Simulation summary

rock-salt ZrN in Fm-3m was studied in DFT-r2SCAN, where its lowest plasma frequency of any direction equals 8.93 eV, its highest plasma frequency of any direction equals 8.93 eV, its root-mean-square Fermi velocity equals 10.59 10⁵ m/s, its resistivity times mean free path equals 6.7 10⁻¹⁶ Ω m², its resistivity times mean free path, along the best axis equals 6.7 10⁻¹⁶ Ω m² and its resistivity times mean free path, along the worst axis equals 6.7 10⁻¹⁶ Ω m².
cubic zirconium monohydride in #200 was studied in DFT-r2SCAN, where its lowest plasma frequency of any direction equals 1.76 eV, its highest plasma frequency of any direction equals 1.76 eV, its root-mean-square Fermi velocity equals 2.78 10⁵ m/s, its resistivity times mean free path equals 48.5 10⁻¹⁶ Ω m², its resistivity times mean free path, along the best axis equals 48.5 10⁻¹⁶ Ω m² and its resistivity times mean free path, along the worst axis equals 48.5 10⁻¹⁶ Ω m².
YSb in P63/mmc was studied in r²SCAN+rVV10, where its lowest plasma frequency of any direction equals 1.42 eV, its highest plasma frequency of any direction equals 1.89 eV, its root-mean-square Fermi velocity equals 5.52 10⁵ m/s, its resistivity times mean free path equals 94.2 10⁻¹⁶ Ω m², its resistivity times mean free path, along the best axis equals 82.0 10⁻¹⁶ Ω m² and its resistivity times mean free path, along the worst axis equals 134.3 10⁻¹⁶ Ω m².
Within DFT-r2SCAN, hexagonal NbIn7S2 in #187 is found to have a lowest plasma frequency of any direction of 2.90 eV, a highest plasma frequency of any direction of 6.99 eV, a root-mean-square Fermi velocity of 10.01 10⁵ m/s, a resistivity times mean free path of 15.9 10⁻¹⁶ Ω m², a resistivity times mean free path, along the best axis of 11.6 10⁻¹⁶ Ω m² and a resistivity times mean free path, along the worst axis of 64.5 10⁻¹⁶ Ω m².
Within DFT-r2SCAN, orthorhombic LiCo4Se4 in #25 is found to have a lowest plasma frequency of any direction of 0.32 eV, a highest plasma frequency of any direction of 1.77 eV, a root-mean-square Fermi velocity of 1.42 10⁵ m/s, a resistivity times mean free path of 63.6 10⁻¹⁶ Ω m², a resistivity times mean free path, along the best axis of 23.1 10⁻¹⁶ Ω m² and a resistivity times mean free path, along the worst axis of 619.1 10⁻¹⁶ Ω m².
Within r²SCAN+rVV10, tetragonal Pa2CoSb4 in #115 is found to have a lowest plasma frequency of any direction of 0.61 eV, a highest plasma frequency of any direction of 4.29 eV, a root-mean-square Fermi velocity of 5.98 10⁵ m/s, a resistivity times mean free path of 26.1 10⁻¹⁶ Ω m², a resistivity times mean free path, along the best axis of 18.0 10⁻¹⁶ Ω m² and a resistivity times mean free path, along the worst axis of 265.0 10⁻¹⁶ Ω m².
tetragonal VFe4Al8 in #139 was studied in DFT-r2SCAN, where its lowest plasma frequency of any direction equals 3.38 eV, its highest plasma frequency of any direction equals 3.51 eV, its root-mean-square Fermi velocity equals 4.15 10⁵ m/s, its resistivity times mean free path equals 20.1 10⁻¹⁶ Ω m², its resistivity times mean free path, along the best axis equals 18.1 10⁻¹⁶ Ω m² and its resistivity times mean free path, along the worst axis equals 21.2 10⁻¹⁶ Ω m².
spinel copper cobalt sulfide was studied in DFT-r2SCAN, where its lowest plasma frequency of any direction equals 2.52 eV, its highest plasma frequency of any direction equals 2.52 eV, its root-mean-square Fermi velocity equals 2.43 10⁵ m/s, its resistivity times mean free path equals 20.2 10⁻¹⁶ Ω m², its resistivity times mean free path, along the best axis equals 20.2 10⁻¹⁶ Ω m² and its resistivity times mean free path, along the worst axis equals 20.2 10⁻¹⁶ Ω m².